First-principles data

crystal & symmetry & case & method & remark & density of states within about 0.4 eV of the Fermi level [states/eV per atom] \\
\hline
Co1 Cu1 In3 & No. 156 & $\mathrm{Al_{In}}$ center (next to 3 Co and 3 Cu), 1 in 18 & r2SCAN meta-GGA & - & 0.396 \\
Al1 Ga3 La2 Pt4 & No. 115 & $\mathrm{Ba_{La}}$ center, 1 in 8 & r2SCAN+SOC & - & 0.628 \\
N1 Ti1 V1 & No. 156 & - & HSE06 hybrid DFT & - & 0.286 \\
β-chromium heminitride & - & $\mathrm{W_{Cr}}$ center, 1 in 18 & HISS+SOC & - & 0.317 \\
Co2 Fe1 S4 & No. 141 & $\mathrm{Cu_{Fe}}$ center, 1 in 4 & DFT (PBEsol) & - & 0.622 \\
Co8 Nb1 Ti3 & No. 8 & - & r2SCAN meta-GGA & - & 1.335 \\
Nb1 S2 Se2 W1 & No. 8 & $\mathrm{Cl_{S}}$ center (site 3 of 4), 1 in 8 & GFN1-xTB (tight binding) & doubtful: the average over energy may be far from the value at the Fermi level itself, and can even change the other way & 0.508 \\
N4 Ti4 V1 & No. 87 & - & AM05 & - & 0.460 \\